Computed values

clean Cu(111), surface Cu atom (bonded to 9 Cu, and to O of the adsorbate; 0.1 Å above the adsorbate-free surface's top heavy atom; one of 2 alike) beside reacted SO2Cl2 (split into O2S (on Cu) and 2 × Cl (on Cu)), coverage 1.14 per nm² by PBEsol ΔSCF on r2SCAN+rVV10 geometries (remark: its lab check passed, but had no case like this; other products may be lower) -> Cu 2p3/2 core-level binding energy relative to EF (calibrated against one experimental peak) 932.55 eV, XPS chemical shift of Cu 2p3/2 from the substrate component -0.26 eV